DFT results

MS1 predicts that a neutral N interstitial in La5Ag2Sb [I4/mcm] (32-atom cell) has a density of states within about 0.4 eV of the Fermi energy of 1.105 states/eV per atom.

PBEsol+DMFT predicts that hcp Fe [P63/mmc] has a highest long-lived on-site d-electron moment in the paramagnetic (PM) phase of 0.312 μ_B and a largest instantaneous d-electron local moment of 1.854 μ_B.

GGA-PBEsol gives CuInSe2 [P-4m2] a calculated energy gap of 0.0 eV. In the lab, CuInSe2 (chalcopyrite, I-42d) shows a band gap of 1.02 eV.

HSE gives ZnPdSr2 (11-20) [R3m] (slab thickness = 8.8 Å) (remark: doubtful: it includes the strain energy of another functional's geometry) a surface formation energy of 0.6 J m-2.

vdW-DF gives AuAgBiSe3 [P21/m] (remark: doubtful: it includes the strain energy of another functional's geometry) an E_form of 0.0 eV/atom.

HSE gives SnHfS2 [R-3m] a calculated energy gap of 0.0 eV.

r²SCAN+rVV10 gives Co substituting for Ga (6-fold site) in a sheet of Ga2S3 (1 in 16) (remark: doubtful) a VBM depth below vacuum of 6.9 eV.

GGA-PBEsol predicts that Hf2WTiO8 [Cmm2] has a cell volume per atom of 12 Å^3/atom.

HSE predicts that GaRh2CaGe [P4/nmm] has a calculated energy gap of 0.0 eV.

HISS gives a 2D slab of MnCrSe4 [P2/m] (2L) a density of states within about 0.2 eV of the Fermi energy of 0.202 states/eV per atom, a spin polarization near the Fermi level of 49.10 % and a max. atomic spin moment ms of 3.819 μ_B.

Hartree-Fock predicts that Hg7MnS8 [P-4m2] (dopants far apart) has a calculated widest band gap in the vicinity of the Fermi level of 6.704 eV and a calculated E_gap (HOMO-LUMO) of 6.704 eV.

GGA-PBEsol gives a zinc substitutional on molybdenum in wolframite-type magnesium molybdate (1/4 substitution) a substitution energy E_sub of 10.4 eV.